First-principles data

r2SCAN meta-GGA predicts that FeGe4P4 (P1) has an αh of 0.336, a hole polaron binding energy of 13 meV, an effective mass of the hole polaron of 2.4 m_e and a mean polar LO phonon energy of 38 meV.
r2SCAN meta-GGA predicts that NbSbO4 (Pna21) has an αh of 4.87, a hole polaron binding energy of 352 meV and a mean polar LO phonon energy of 66 meV.
r2SCAN meta-GGA gives B2AsP (P-4m2) an αh of 0.007, a hole polaron binding energy of 0.61 meV, an effective mass of the hole polaron of 0.32 m_e and a mean polar LO phonon energy of 87 meV.
r2SCAN meta-GGA predicts that SrNb2O4 (Pbcm) has an αh of 0.692, a hole polaron binding energy of 32 meV, an effective mass of the hole polaron of 0.73 m_e and a mean polar LO phonon energy of 45 meV.
r2SCAN meta-GGA gives Ba5SrO6 (C2/m) an αh of 5.07, a hole polaron binding energy of 276 meV and a mean polar LO phonon energy of 50 meV.
r2SCAN meta-GGA gives orthorhombic potassium sulfocyanide an αh of 6.71 and a mean polar LO phonon energy of 24 meV.
r2SCAN+rVV10 and r2SCAN gives Ca4TeSe3 (P2/c) an αh of 1.53, a hole polaron binding energy of 48 meV, an effective mass of the hole polaron of 0.69 m_e and a mean polar LO phonon energy of 31 meV.
r2SCAN+rVV10 and r2SCAN predicts that C5H4MgN2O5 (P21) has an αh of 5.66 and a mean polar LO phonon energy of 69 meV.
r2SCAN meta-GGA predicts that Be2Ge2As3P (C2) has an αh of 0.100, a hole polaron binding energy of 4.0 meV and a mean polar LO phonon energy of 40 meV.
r2SCAN meta-GGA gives LaAgOTe (P4/nmm) an αh of 1.42, a hole polaron binding energy of 49 meV, an effective mass of the hole polaron of 0.69 m_e and a mean polar LO phonon energy of 34 meV.
r2SCAN meta-GGA gives Dion–Jacobson layered perovskite CsLaNb2O7 an αh of 6.87 and a mean polar LO phonon energy of 57 meV.
r2SCAN meta-GGA gives CaNb2O(P4O13)(P2O7) (C2/m) an αh of 8.10 and a mean polar LO phonon energy of 81 meV.
r2SCAN meta-GGA gives Lu2S3 (R-3c) an αh of 1.74, a hole polaron binding energy of 68 meV, an effective mass of the hole polaron of 1.1 m_e and a mean polar LO phonon energy of 38 meV.
r2SCAN meta-GGA predicts that K2C2O4·H2O (C2/c) has an αh of 14.7 and a mean polar LO phonon energy of 39 meV.
r2SCAN meta-GGA predicts that Zn2SnSiAs4 (I-42m) has an αh of 0.117, a hole polaron binding energy of 3.6 meV, an effective mass of the hole polaron of 0.29 m_e and a mean polar LO phonon energy of 31 meV.
r2SCAN+rVV10 and r2SCAN gives SrCaSb (I4/mmm) an αh of 1.09, a hole polaron binding energy of 20 meV, an effective mass of the hole polaron of 1.8 m_e and a mean polar LO phonon energy of 18 meV.
r2SCAN+rVV10 and r2SCAN gives rhombohedral antimony(III) iodide an αh of 4.62, a hole polaron binding energy of 89 meV and a mean polar LO phonon energy of 18 meV.
r2SCAN+rVV10 and r2SCAN gives CrZr6I12 (R-3) an αh of 2.15, a hole polaron binding energy of 51 meV and a mean polar LO phonon energy of 23 meV.
r2SCAN meta-GGA predicts that BaCO3 (Pmmn) has an αh of 8.12 and a mean polar LO phonon energy of 40 meV.
r2SCAN+rVV10 and r2SCAN predicts that BaAg2GeSe3S (P1) has an αh of 1.16, a hole polaron binding energy of 21 meV, an effective mass of the hole polaron of 0.48 m_e and a mean polar LO phonon energy of 18 meV.
r2SCAN+rVV10 and r2SCAN predicts that BiSb7Te12 (C2/m) has an αh of 0.181, a hole polaron binding energy of 2.8 meV, an effective mass of the hole polaron of 0.092 m_e and a mean polar LO phonon energy of 15 meV.
r2SCAN+rVV10 and r2SCAN gives ordered SrTe0.2Se0.8 (I4/m) an αh of 2.13, a hole polaron binding energy of 52 meV, an effective mass of the hole polaron of 1.1 m_e and a mean polar LO phonon energy of 24 meV.
r2SCAN meta-GGA gives SrTiGe2O7 (C2) an αh of 5.09, a hole polaron binding energy of 379 meV and a mean polar LO phonon energy of 68 meV.
r2SCAN meta-GGA gives barium squarate (BaC4O4) (I4/mcm) an αh of 5.88 and a mean polar LO phonon energy of 41 meV.
r2SCAN+rVV10 and r2SCAN predicts that La3InS6 (Cmc21) has an αh of 2.65, a hole polaron binding energy of 98 meV, an effective mass of the hole polaron of 3.4 m_e and a mean polar LO phonon energy of 36 meV.
r2SCAN meta-GGA predicts that sodium monosilicide (NaSi) (C2/c) has an αh of 1.55, a hole polaron binding energy of 35 meV and a mean polar LO phonon energy of 22 meV.
r2SCAN+rVV10 and r2SCAN predicts that SrCa2Se3 (Immm) has an αh of 1.85, a hole polaron binding energy of 57 meV, an effective mass of the hole polaron of 0.98 m_e and a mean polar LO phonon energy of 30 meV.
r2SCAN+rVV10 and r2SCAN predicts that Sr5SnSe6 (C2/m) has an αh of 4.89, a hole polaron binding energy of 108 meV and a mean polar LO phonon energy of 20 meV.
r2SCAN meta-GGA predicts that ZnP (Pbca) has an αh of 0.336, a hole polaron binding energy of 9.7 meV, an effective mass of the hole polaron of 0.44 m_e and a mean polar LO phonon energy of 29 meV.
r2SCAN+rVV10 and r2SCAN predicts that La2YIn3Te6 (C2/m) has an αh of 0.747, a hole polaron binding energy of 12 meV, an effective mass of the hole polaron of 0.22 m_e and a mean polar LO phonon energy of 16 meV.
r2SCAN+rVV10 and r2SCAN predicts that ZnBeTe2 (Pmn21) has an αh of 0.417, a hole polaron binding energy of 14 meV, an effective mass of the hole polaron of 0.43 m_e and a mean polar LO phonon energy of 34 meV.
r2SCAN meta-GGA gives Cs3MgH5 (I4/mcm) an αh of 3.40, a hole polaron binding energy of 225 meV, an effective mass of the hole polaron of 1.8 m_e and a mean polar LO phonon energy of 63 meV.